Simulation summary

We ran HISS on BaLa2Pt (R-3m) and found that its theoretical band gap is 0.00 eV. We ran r2SCAN+SOC on ScHfZn2 (P4/mmm) and found that its density of states within about 0.4 eV of the Fermi level is 0.677 states/eV per atom. When the (100) surface of LaZnNiGe2 (I-4m2) (4.1 Å film) is calculated with r2SCAN, the density of states within about 0.2 eV of the Fermi level is 0.373 states/eV per atom. We ran r2SCAN on Pt4Co (I4/m) and found that its density of states within about 0.4 eV of the Fermi level is 0.975 states/eV per atom, its spin polarisation near the Fermi level is -28.24 % and its largest spin moment on one atom is 2.237 μB. When NdNi2B2C (I4/mmm) is calculated with PBEsol, the density of states within about 0.4 eV of the Fermi level is 1.273 states/eV per atom, the spin polarisation near the Fermi level is 71.04 % and the largest spin moment on one atom is 2.944 μB. When a slab cut parallel to the (100) plane of Rb2MgHF3 (about 10 Å thick ({100} on the underlying tetragonal axes), with Cs for the outermost Rb) is calculated with PBEsol, the theoretical band gap is 3.43 eV. When K2Sn3Te5 (C2/m) is calculated with SevenNet-l3i5+D3(BJ) (machine-learned potential) (remark: without LO-TO splitting), the highest zone-center phonon frequency is 138 cm-1. When Mg6In2N (Fm-3m) is calculated with r2SCAN, the formation energy is -0.30 eV/atom. When Fe substituting for Sb (site 2 of 3) in SbTe (P-3m1) (1 in 24) is calculated with r2SCAN (remark: doubtful: the moment doesn't fit the electron count, so bands are partly filled on this k-mesh), the net spin moment of the cell is 3.786 μB and the largest spin moment on one atom is 3.408 μB. We ran HSE06 on the (100) surface of H2MnOCl2 (Pnma) (8.9 Å film) and found that its surface energy is 0.18 J/m2. We ran TM on the (100) surface of LuCoO3 perovskite (Pnma) (10.8 Å film) and found that its electron affinity is 4.67 eV. We ran HSE06 on a (110)-oriented MgScRhPd surface (F-43m) (11.2 Å film) (remark: doubtful: it includes the strain energy of another functional's geometry) and found that its surface energy is 1.44 J/m2. When Sn3GeSi2N8 (R3m) is calculated with HSE06, the theoretical widest gap near the Fermi level is 2.412 eV and the theoretical gap between filled and empty levels is 2.412 eV. We ran WC on the (101) surface of TaNb4Mn5 (P4/mmm) (5.9 Å film) and found that its work function is 3.38 eV. We ran r2SCAN on Ge substituting for Al in CaNbIr2Al (I-4m2) (1 in 5) and found that its density of states within about 0.4 eV of the Fermi level is 0.697 states/eV per atom. When a neutral Au vacancy (next to 9 Au, 1 La and 4 Zn) in LaAu7Zn5 (C2) (26-atom cell) is calculated with r2SCAN, the mean outward shift of the defect site's first shell of neighbours is -0.029 Å and the largest shift of a host atom is 0.141 Å.